Simulation summary

Q: What does r2SCAN give for an AlAg2Au5(100) slab (Pbam) (thickness t = 14.0 Å)?
A: The E_vac − EF is 4.59 eV.

Task: estimate the PBEsol result for Cr2MoCo5 (Cmmm).
Answer: polycrystalline shear wave velocity 3.808 km/s and θD from the mean sound velocity 571.3 K

Task: estimate the LDA result for the (110) surface of TiPdZn2 (F-43m) (10.8 Å film).
Answer: density of states within about 0.2 eV of the Fermi energy 0.672 states/eV per atom

Q: What does PBEsol give for PdRhScMg (F-43m)?
A: The E_f is -0.80 eV per atom.